Calculated properties

HfTaC2 (R-3m), (10-14) facet / DFT (r2SCAN) / WF: 3.5 eV
Ag3As2O7 (P21/c), (11-1) surface / DFT (r2SCAN) / WF: 6.5 eV
Sb8Te (P-3m1), (10-12) surface / r²SCAN+D4 / WF: 4.6 eV
In2Ta3S6 (P-62m), (0001) facet / r²SCAN+rVV10 / WF: 4.1 eV